Calculated properties

When WCo2Pt (space group I-4m2) (spins ferromagnetic) is calculated with r2SCAN meta-GGA (remark: doubtful: it includes the strain energy of another functional's geometry), the ΔE_f is -0.05 eV/atom.
We ran r2SCAN meta-GGA on hexagonal Cu2VGaO4 (space group P-6m2, #187) and found that its ΔE_f is -1.67 eV/atom.